{"formula": "Cu3Au(111)/AlF3(11−20)", "xc": "r2SCAN+rVV10", "vertical distance across the interface [Å]": 2.47}
{"formula": "Re(0001)/CaO(110)", "xc": "r2SCAN+rVV10", "vertical distance across the interface [Å]": 2.34}
{"formula": "Al(111)/BeO(11−20)", "xc": "r2SCAN+rVV10", "vertical distance across the interface [Å]": 2.36}
{"formula": "Nb(110)/Nb2O5(100)", "xc": "r2SCAN+rVV10", "vertical distance across the interface [Å]": 1.14}
{"formula": "Ir(001) on Al2O3(01−12) (corundum structure)", "xc": "r2SCAN+rVV10", "vertical distance across the interface [Å]": 2.05}
{"formula": "Fe(110)/LaAlO3(10−14)", "xc": "r2SCAN+rVV10", "vertical distance across the interface [Å]": 1.56}
{"formula": "Ta(110)/TiO2-terminated SrTiO3(001)", "xc": "r2SCAN+rVV10", "vertical distance across the interface [Å]": 1.14}
{"formula": "Cu3Au(111)/rutile-type GeO2(100)", "xc": "r2SCAN+rVV10", "vertical distance across the interface [Å]": 2.23}
{"formula": "Al(001)/CoSi2(110)", "xc": "r2SCAN+rVV10", "vertical distance across the interface [Å]": 1.94}
{"formula": "Cu3Au(111) on TiO2(101) (anatase structure)", "xc": "r2SCAN+rVV10", "vertical distance across the interface [Å]": 2.07}
{"formula": "Pd(001) on ReO3(110) (rhenium trioxide structure)", "xc": "r2SCAN+rVV10", "vertical distance across the interface [Å]": 1.58}
{"formula": "NiAl(110) on La2SiO5(100) (X1 oxyorthosilicate structure)", "xc": "r2SCAN+rVV10", "vertical distance across the interface [Å]": 2.45}
{"formula": "Pd(001)/rutile-type TiO2(101)", "xc": "r2SCAN+rVV10", "vertical distance across the interface [Å]": 1.76}
{"formula": "Pb(001)/Ta2O5(110)", "xc": "r2SCAN+rVV10", "vertical distance across the interface [Å]": 2.38}
{"formula": "Au(111)/polar orthorhombic hafnia-type HfO2(100)", "xc": "r2SCAN+rVV10", "vertical distance across the interface [Å]": 2.32}
{"formula": "Pt(111)/graphite-type C(0001)", "xc": "r2SCAN+rVV10", "vertical distance across the interface [Å]": 3.43}
{"formula": "RuAl(110)/NiGe(011)", "xc": "r2SCAN+rVV10", "vertical distance across the interface [Å]": 1.85}
{"formula": "Ga(010)/GaN(10−10)", "xc": "r2SCAN+rVV10", "vertical distance across the interface [Å]": 2.00}
{"formula": "W(110) on InTaO4(−111) (wolframite structure)", "xc": "r2SCAN+rVV10", "vertical distance across the interface [Å]": 1.68}
{"formula": "TiAl(101) on IrO2(101) (rutile structure)", "xc": "r2SCAN+rVV10", "vertical distance across the interface [Å]": 1.01}
{"formula": "Au(001)/rutile-type TiO2(101)", "xc": "r2SCAN+rVV10", "vertical distance across the interface [Å]": 2.13}
{"formula": "Ti(0001)/N-terminated Ta2N(−12−11)", "xc": "r2SCAN+rVV10", "vertical distance across the interface [Å]": 1.24}
{"formula": "Cu(001) on WO3(010) (monoclinic tungsten trioxide structure)", "xc": "r2SCAN+rVV10", "vertical distance across the interface [Å]": 1.49}
{"formula": "CuAu(101)/CaZrO3(001)", "xc": "r2SCAN+rVV10", "vertical distance across the interface [Å]": 1.98}